DFT results

We ran r²SCAN+SOC on a 2D form of TaMo4S10 (tantalum molybdenum sulfide) (Cm) (1 layer) (remark: doubtful: it includes the strain energy of another functional's geometry) and found that its E_f is -1.02 eV atom⁻¹.
When strontium monofluorophosphate (SrPO3F) (P21/c) is calculated with optB88-vdW (remark: doubtful: it includes the strain energy of another functional's geometry), the E_f is -3.00 eV atom⁻¹.
When PdSnSe4 (palladium tin selenide) (C2/m) is calculated with r²SCAN+D3(BJ), the E_f is -0.38 eV atom⁻¹.
When FeRhNi2 (P4/mmm) is calculated with r2SCAN, the E_f is -0.14 eV atom⁻¹.
When the Mg-Y-Sn compound MgYSn2 (I4/mmm) is calculated with SCAN+rVV10 (remark: doubtful: it includes the strain energy of another functional's geometry), the E_f is -0.53 eV atom⁻¹.
When Pd3NiGe4 (palladium nickel germanide) (Pm) is calculated with r2SCAN, the E_f is -0.37 eV atom⁻¹.
When CdIn2SnAs4 (cadmium indium tin arsenide) (I-42m) is calculated with r2SCAN, the E_f is -0.30 eV atom⁻¹.
We ran MS0 on ordered ZrSn0.25Si0.25Ge0.5 (Cm) (remark: doubtful: it includes the strain energy of another functional's geometry) and found that its E_f is -0.78 eV atom⁻¹.
When Zr2TaSi2 (zirconium tantalum silicide) (P4/mbm) is calculated with r2SCAN, the E_f is -0.89 eV atom⁻¹.
We ran mBEEF on the Ag-Au-Cu-In compound AgAuCu2In8 (I4/mmm) and found that its E_f is -0.16 eV atom⁻¹.
When CaPS3 (C2/m) is calculated with PET-MAD-S 1.6+D3(BJ) (machine-learned potential), the E_f is -1.28 eV atom⁻¹.
When CrB-type LaGa (Cmcm) is calculated with r2SCAN, the E_f is -0.69 eV atom⁻¹.
When ordered CuAlTe0.5Se0.5S (P1) is calculated with r²SCAN-L (remark: doubtful: it includes the strain energy of another functional's geometry), the E_f is -0.72 eV atom⁻¹.
We ran r2SCAN on Fr4Na3AgS4 (francium sodium silver sulfide) (C2/m) and found that its E_f is -0.97 eV atom⁻¹.
We ran PET-OMat-S (machine-learned potential) on TiWCr2N2 (titanium tungsten chromium nitride) (P4mm) and found that its E_f is -0.65 eV atom⁻¹.
When MgSc2N (magnesium scandium nitride) (P63/mmc) is calculated with r²SCAN+D3(BJ)-ATM (remark: doubtful: it includes the strain energy of another functional's geometry), the E_f is -1.10 eV atom⁻¹.
We ran SevenNet-l3i5 (machine-learned potential) on Ti2Pt3Se10 (titanium platinum selenide) (C2/m) (remark: doubtful: it includes the strain energy of another functional's geometry) and found that its E_f is -0.67 eV atom⁻¹.
When Y6ZnSe5 (yttrium zinc selenide) (C2/m) is calculated with r2SCAN, the E_f is -1.81 eV atom⁻¹.
When ordered Ba2CN2BrI0.5Cl0.5 (P1) is calculated with HSE06, the E_f is -1.57 eV atom⁻¹.
When the Hf-Pt-Ga compound Hf2PtGa2 (C2/m) is calculated with r²SCAN+SOC (remark: doubtful: it includes the strain energy of another functional's geometry), the E_f is -0.78 eV atom⁻¹.
We ran vdW-DF-cx on ordered Sc2Te0.5Se0.5 (Cmcm) (remark: doubtful: it includes the strain energy of another functional's geometry) and found that its E_f is -0.92 eV atom⁻¹.
We ran r2SCAN on the Ag-Pd-Sn compound Ag3Pd2Sn (C2) and found that its E_f is -0.15 eV atom⁻¹.
We ran r²SCAN-L on GaAl2P2Sb (Cm) (remark: doubtful: it includes the strain energy of another functional's geometry) and found that its E_f is -0.47 eV atom⁻¹.
When Ir3Se2Te4 (C2/m) is calculated with HSE06 (remark: doubtful: it includes the strain energy of another functional's geometry), the E_f is -0.46 eV atom⁻¹.
We ran PBEsol on CsFeF4 (cesium iron fluoride) (Pbcm) (remark: not the ground state) and found that its E_f is -2.41 eV atom⁻¹.
When Zr4Ti4CuAg3 (I4mm) is calculated with PET-OMat-S (machine-learned potential), the E_f is -0.06 eV atom⁻¹.
When a sheet of In8Te3Se3S2 is calculated with r²SCAN+D3(BJ) (remark: doubtful: it includes the strain energy of another functional's geometry), the E_f is -0.54 eV atom⁻¹.
When Ga4Al2In2Te3SeS4 (Cm) is calculated with rev-vdW-DF2, the E_f is -0.55 eV atom⁻¹.
We ran PBEsol on Pd4AlGaS6 (P1) and found that its E_f is -0.53 eV atom⁻¹.
We ran PBEsol on Zn2SnSeS3 (Cm) and found that its E_f is -0.57 eV atom⁻¹.
We ran r2SCAN on YPtAg (Cmcm) and found that its E_f is -0.89 eV atom⁻¹.
When AgAs2 (silver arsenide) (P21/c) is calculated with PET-OMAD-S+D3(BJ) (machine-learned potential), the E_f is 0.17 eV atom⁻¹.